Calculated properties

[MPB, on r2SCAN with the gap of HSE06] GaScO3 in No. 185: smallest centre-to-centre separation of a waveguide pair at λ = 450 nm = 832 nm